A top Ni atom (originally bonded to 5 Cl) carrying 2 NH2 (the surface has 2 Cl fewer) on NiCl2(10-14) (1.44 nm² cell) was studied in r²SCAN+rVV10, where its Bader charge of the Ni atom equals 1.12 e, its total Bader charge of the ligands equals -0.91 e, its outward displacement of the Ni atom equals -0.03 Å, its length of the Ni atom's shortest bond to the surface equals 2.34 Å and its number of the Ni atom's remaining bonds to the surface equals 3.